Calculated properties

With r2SCAN, we obtain for CuIn$_{5}$ (P4/mmm, #123) a states at the Fermi level of 0.41 per eV per atom. With r2SCAN, we obtain for Mg2Cu3Al2 (R-3m) a states at the Fermi level of 0.25 per eV per atom.